{"formula": "Li2CdGeO4", "sg": "I-42m", "xc": "r2SCAN", "electron density-of-states effective mass [mₑ]": 0.34, "effective electron mass mn* in the direction of lowest mass [mₑ]": 0.35, "heaviest principal electron mass [mₑ]": 0.36, "interband spacing to the next-higher band at the electron band edge [eV]": 3.91, "m*_DOS,h [mₑ]": 6.35, "effective hole mass mh* along the direction of smallest mass [mₑ]": 1.79}
{"formula": "TlCuO", "sg": "Cmcm", "xc": "r2SCAN", "electron density-of-states effective mass [mₑ]": 0.449, "effective electron mass mn* in the direction of lowest mass [mₑ]": 0.12, "heaviest principal electron mass [mₑ]": 1.209, "interband spacing to the next-higher band at the electron band edge [eV]": 2.02, "m*_DOS,h [mₑ]": 5.91, "effective hole mass mh* along the direction of smallest mass [mₑ]": 0.73}
{"formula": "defect chalcopyrite cadmium indium selenide", "xc": "r2SCAN+rVV10", "electron density-of-states effective mass [mₑ]": 0.15, "effective electron mass mn* in the direction of lowest mass [mₑ]": 0.14, "heaviest principal electron mass [mₑ]": 0.18, "interband spacing to the next-higher band at the electron band edge [eV]": 1.80, "m*_DOS,h [mₑ]": 1.69, "effective hole mass mh* along the direction of smallest mass [mₑ]": 0.76, "measured": "CdIn2Se4 (phase not stated): electron mass 0.15 m_e"}
{"formula": "Zn3Te2I2", "sg": "Pmn21", "xc": "r2SCAN+D4", "electron density-of-states effective mass [mₑ]": 0.22, "smallest vertical gap to the next band up among states near the conduction band edge [eV]": 0.51, "effective electron mass mn* in the direction of lowest mass [mₑ]": 0.17, "heaviest principal electron mass [mₑ]": 0.33, "interband spacing to the next-higher band at the electron band edge [eV]": 0.61, "m*_DOS,h [mₑ]": 1.81}